| Compound | Case | Method | Remark | Result |
|---|---|---|---|---|
| TiN(100) (clean surface) | C atom (in C5H2F5O2; bonded to 2 F and C) of reacted hexafluoroacetylacetone (enol) (split into C5H2F5O2 (on Ti) and F (on Ti)), adsorbed at a surface density of 0.86 × 10¹⁴ per cm² | PBEsol ΔSCF on r2SCAN+rVV10 geometries | its lab check passed, but had no case like this; other products may be lower | C 1s core-level binding energy relative to E$_F$ (calibrated against one experimental peak) 288.64 eV |
| pristine Ru(0001) | C atom (bonded to 4 C) of intact adsorbed tBuCOOH, adsorbed at a surface density of 0.99 × 10¹⁴ per cm² | r2SCAN ΔSCF on r2SCAN+rVV10 geometries | its lab check passed, but had no case like this; the hole is probably overscreened in this small cell; a charge-transfer final state, so the main line may lie higher | C 1s core-level binding energy relative to E$_F$ (calibrated against one experimental peak) 285.85 eV |
| α-cristobalite SiO2(101) with 4.9 single silanols per nm² | C atom (in C8H19MoN2; bonded to 3 H and C; one of 6 alike) of the adsorbed product of the step O-Mo(NtBu)2(NMe2)* → O-MoH(NtBu)2* + MeN=CH2 (earlier: Mo(NtBu)2(NMe2)2 binds at O-H and loses NMe2 as HNMe2), coverage 0.61 per nm² | r2SCAN ΔSCF on r2SCAN+rVV10 geometries | its lab check passed, but had no case like this; the product may have lower forms | C 1s XPS peak position on a binding-energy scale zeroed at the adsorbate-free surface's vacuum level and calibrated with one measured line 289.99 eV |
| Ir(111) slab with a p(2×2) array of O adatoms in threefold fcc positions (¼ monolayer) | C atom (bonded to H and 2 C, and to Ir of the surface) of intact adsorbed hexafluoroacetylacetone (enol), adsorbed at a surface density of 0.98 × 10¹⁴ per cm² | PBEsol ΔSCF on r2SCAN+rVV10 geometries | its lab check passed, but had no case like this; a bond of the surface opens | C 1s core-level binding energy relative to E$_F$ (calibrated against one experimental peak) 284.14 eV |
| Mo(110), with half a layer of O in threefold hollows (2×1) | C atom (in C2H6N; bonded to 3 H and N; C-N 1.46 Å) of reacted Ta(NMe2)5 (split into C8H24N4Ta (on Mo and O) and C2H6N (on Mo)), coverage 0.89 per nm² | r2SCAN ΔSCF on r2SCAN+rVV10 geometries | its lab check passed, but had no case like this; other products may be lower | C 1s core-level binding energy relative to E$_F$ (calibrated against one experimental peak) 285.28 eV |
| hydroxylated ($\bar{1}$11) face of monoclinic-phase HfO$_2$ bearing 2.3 terminal and 2.3 bridging OH groups per square nanometer | C atom (in C6H15HfN2; bonded to 3 H and N; one of 2 alike) of the adsorbed product of the step O-Hf(NEtMe)3* → O-Hf(NEtMe)(NMeCHMe)* + HNEtMe (earlier: Hf(NEtMe)4 binds at O-H and loses NEtMe as HNEtMe), adsorbed at a surface density of 0.76 × 10¹⁴ per cm² | PBEsol ΔSCF on r2SCAN+rVV10 geometries | its lab check passed, but had no case like this; the product may have lower forms | C 1s XPS peak position on a binding-energy scale zeroed at the adsorbate-free surface's vacuum level and calibrated with one measured line 290.49 eV |
| bare Si(100) in the p(2×2) buckled-dimer reconstruction | C atom (bonded to 3 H and Ga; one of 3 alike) of intact adsorbed GaMe3, adsorbed at a surface density of 0.85 × 10¹⁴ per cm² | PBEsol ΔSCF on r2SCAN+rVV10 geometries | its lab check passed, but had no case like this; at best metastable, as a reacted form is lower | C 1s XPS peak position on a binding-energy scale zeroed at the adsorbate-free surface's vacuum level and calibrated with one measured line 287.44 eV |
| clean NiSi(010) (Pnma setting, b the shortest axis) | C atom (bonded to H, N and 2 C; one of 2 alike) of intact adsorbed SiH3(NiPr2), adsorbed at a surface density of 0.89 × 10¹⁴ per cm² | r2SCAN ΔSCF on r2SCAN+rVV10 geometries | its lab check passed, but had no case like this; the thin slab distorts; the surface is metastable, as it has a lower form | C 1s core-level binding energy relative to E$_F$ (calibrated against one experimental peak) 286.21 eV |
| hydroxyl-terminated α-Al$_2$O$_3$(0001) at a bridging OH coverage of 15.3 nm⁻² | C atom (in CH4Al; bonded to 3 H and Al) of reacted AlMe (turned into CH4Al (with H from the slab, on O)), adsorbed at a surface density of 0.73 × 10¹⁴ per cm² | PBEsol ΔSCF on r2SCAN+rVV10 geometries | its lab check passed, but had no case like this; other products may be lower | C 1s XPS peak position on a binding-energy scale zeroed at the adsorbate-free surface's vacuum level and calibrated with one measured line 287.80 eV |